Computed values

Compound & Theory & Remark & Result \\
\hline
RuS2(100) [Pa-3] with a Sr3Sn2O7(100) [Cmcm] overlayer & r2SCAN+rVV10 & - & work of separation (WoS) 0.844 J m-2; shortest interatomic distance across the interface 2.85 Å; interface dipole barrier -1.73 eV \\
PbBr2(100) [Pnma] with a VN(100) [Fm-3m] overlayer & r2SCAN+rVV10 & this method failed a lab check: work of separation & work of separation (WoS) 0.599 J m-2 \\
P63/mmc WB2(0001) on Fm-3m Cu(111), fit 3 & r2SCAN+rVV10 & - & work of separation (WoS) 4.31 J m-2; shortest interatomic distance across the interface 2.48 Å; work function of WB2 minus that of Cu -0.0397 eV \\
Os(0001) on Ca-ended CaZrO3(010) (orthorhombic perovskite structure) & r2SCAN+rVV10 & this method failed a lab check: a work of adhesion's change between two substrates & interfacial cleavage energy 1.35 J m-2; W_adh (upper limit 2 × metal surface energy) 1.35 J m-2; θ_c 129 ° \\
PtS(101) [P42/mmc] with a SnSe2(0001) [P-3m1] overlayer & r2SCAN+rVV10 & - & work of separation (WoS) 0.510 J m-2; shortest interatomic distance across the interface 2.26 Å; interface dipole barrier 0.334 eV \\
BaSnO3(110) [Pm-3m] with a CuAlSe2(101) [I-42d] overlayer & r2SCAN+rVV10 & - & work of separation (WoS) 1.30 J m-2; shortest interatomic distance across the interface 1.74 Å; interface dipole barrier 1.07 eV \\
Fd-3m MgSc2S4(100) on P4/nmm SnO(001) & r2SCAN+rVV10 & - & work of separation (WoS) 0.201 J m-2; shortest interatomic distance across the interface 2.97 Å; interface dipole barrier 0.980 eV \\
Pnnm OsP2(101) on Cmcm Sr3Sn2O7(100) & r2SCAN+rVV10 & - & work of separation (WoS) 0.898 J m-2; shortest interatomic distance across the interface 1.78 Å; interface dipole barrier 3.90 eV \\